Computed values

According to PBEsol ΔSCF on r2SCAN+rVV10 geometries, a surface Mo atom (bonded to 10 Mo, and to Ga of the adsorbate; level with the adsorbate-free surface's top heavy atom; one of 3 alike) beside reacted GaMe3 (split into CH3Ga (on Mo) and 2 × CH3 (on Mo)) on bare Mo(110) surface (adsorbate coverage of 0.89 per nm²) (remark: its lab check passed, but had no case like this; other products may be lower) has a core-level Mo 3d5/2 binding energy (from the Fermi level, calibrated to one measured line) of 227.58 eV and a core-level Mo 3d5/2 binding-energy shift (relative to the substrate's own line) of -0.32 eV. According to r2SCAN ΔSCF, a Mo atom (bonded to 1 O at 2.32 Å, 8 Mo at 2.57 to 3.19 Å and 1 Hf at 3.46 Å; in the electrode's outer plane) in a stack of monoclinic HfO2(010) between Mo(110) electrodes (remark: atoms' shifts narrowly missed their lab check; one small model of the interface) has a core-level Mo 3d5/2 binding energy (from the Fermi level, calibrated to one measured line) of 227.99 eV and a core-level Mo 3d binding-energy shift (relative to the mean line inside the electrode) of -0.15 eV. According to r2SCAN ΔSCF, a Mo atom (bonded to 1 O at 2.08 Å and 8 Mo at 2.56 to 3.20 Å; in the electrode's outer plane) in a stack of Mo(110)/a-Al$_2$O$_3$/Mo(110) (+6.2 O/nm²) (remark: atoms' shifts narrowly missed their lab check; one small model of the interface; the stack has a lower, rebuilt form) has a core-level Mo 3d5/2 binding energy (from the Fermi level, calibrated to one measured line) of 228.07 eV and a core-level Mo 3d binding-energy shift (relative to the mean line inside the electrode) of 0.00 eV. At the HSE06 ΔSCF on r2SCAN+rVV10 geometries level, a Mo atom (in ClMoO2; bonded to 2 O and Cl, and to O and F of the surface) of reacted MoO2Cl2 (split into ClMoO2 (on F, O and Zn) and Cl (on Zn)) on fluorinated wurtzite ZnO(10-10), with 11.9 F per nm² (adsorbate coverage of 0.75 per nm²) (remark: its lab check passed, but had no case like this; the surface is metastable, as it has a lower form; its calibration, in a metal, may not carry over; other products may be lower; less sure, as electrons probably drifted into a level that the hole pulls down; functionals disagree widely; less sure for a transition metal in a compound) shows a core-level Mo 3d5/2 binding energy (from the vacuum level of the adsorbate-free surface, calibrated to one measured line) of 240.26 eV. According to PBEsol ΔSCF on r2SCAN+rVV10 geometries, a Mo atom (in CHCl3MoO2; bonded to 2 O and 3 Cl, and to O of the surface) of the adsorbed product of the step O-MoCl4* + HCOOH → O-MoCl3(O2CH)* + HCl (earlier: MoCl5 binds at O-H and loses Cl as HCl) on OH-terminated α-cristobalite SiO$_2$(101) bearing 4.9 single Si–OH groups per square nanometer (adsorbate coverage of 0.61 per nm²) (remark: its lab check passed, but had no case like this; its calibration, in a metal, may not carry over; the product may have lower forms; less sure, as electrons probably drifted into a level that the hole pulls down; about the mean of a spin-split line; functionals disagree widely; less sure for a transition metal in a compound) has a core-level Mo 3d5/2 binding energy (from the vacuum level of the adsorbate-free surface, calibrated to one measured line) of 238.11 eV. According to r2SCAN ΔSCF on r2SCAN+rVV10 geometries, a Mo atom (bonded to 5 C, and to 4 Ru of the surface) of intact adsorbed Mo(C6H6)2 on bare Ru(0001) surface (adsorbate coverage of 0.99 per nm²) (remark: its lab check passed, but had no case like this; partly dissociated, with a bond stretched by over 18%; its calibration, in a metal, may not carry over; at best metastable, as a reacted form is lower; less sure for a transition metal in a compound) has a core-level Mo 3d5/2 binding energy (from the Fermi level, calibrated to one measured line) of 227.80 eV. According to PBEsol ΔSCF on r2SCAN+rVV10 geometries, a Mo atom (in F4H3MoN2; bonded to 4 F and N, and to N of the surface) of the adsorbed product of the step N-MoF5* + N2H4 → N-MoF4(NHNH2)* + HF (earlier: MoF6 binds at N-H and loses F as HF) on β-Si3N4(0001) with 6.0 NH2 and 6.0 NH per nm² (coverage 0.67 per nm²) (remark: its lab check passed, but had no case like this; its calibration, in a metal, may not carry over; the product may have lower forms; less sure, as electrons probably drifted into a level that the hole pulls down; functionals disagree widely; less sure for a transition metal in a compound) has a core-level Mo 3d5/2 binding energy (from the vacuum level of the adsorbate-free surface, calibrated to one measured line) of 234.78 eV. At the r2SCAN ΔSCF on r2SCAN+rVV10 geometries level, a Mo atom (in F5Mo; bonded to 5 F, and to Ru of the surface) of reacted MoF6 (split into F5Mo (on Al and Ru) and F (on Al and Ru)) on clean (110)-oriented RuAl surface (adsorbate coverage of 1.00 per nm²) (remark: its lab check passed, but had no case like this; its calibration, in a metal, may not carry over; other products may be lower; less sure for a transition metal in a compound) shows a core-level Mo 3d5/2 binding energy (from the Fermi level, calibrated to one measured line) of 230.05 eV.